Calculated properties

formula, space group, system, theory, remark, emission width at 0 K (hole capture at charge 0) [eV]
β-Ga2O3, C2/m, "Ir on Ga's site, on the Ga site with 6 O neighbours at a mean 2.00 Å, net spin 1 μB at charge +1 and 0 μB at charge 0", HISS, the host also self-traps holes; such values missed their lab check, 0.53